Simulation summary

Within r2SCAN, CaYZn2Al2 [P-3m1] is found to have an imaginary part of the interband dielectric function at 3 eV of 12 and an imaginary part of the interband dielectric function at 5 eV of 5.5. Within r2SCAN, La5Sc4Ge4 [I4/m] is found to have a total magnetic moment per atom of 0.45 Bohr magnetons per atom. orthorhombic TlAgCu2Br4 [I222] was studied in r2SCAN+rVV10, where its E_form equals -0.47 eV per atom. Within r2SCAN+rVV10, monoclinic ZrSeS [P21/m] is found to have a bulk modulus of 27.3 GPa. orthorhombic TiVPd4 [Pmmm] was studied in r2SCAN, where its DOS(EF) equals 0.83 per eV per atom. Within r2SCAN, monoclinic Hf2Nb4C3P3 [C2/c] is found to have a Hf 5d partial density of states at the Fermi level per eV per Hf atom of 0.26, a Nb 4d partial density of states at the Fermi level per eV per Nb atom of 0.49, a C 2p partial density of states at the Fermi level per eV per C atom of 0.062 and a P 3p partial density of states at the Fermi level per eV per P atom of 0.082. hexagonal Mg6MnN5 [P63/mcm] was studied in r2SCAN, where its hole effective mass mh* in the (001) plane equals 20 m_0. Zr3NiRh2Zn3 [P-62m] was studied in r2SCAN, where its E_form equals -0.61 eV per atom.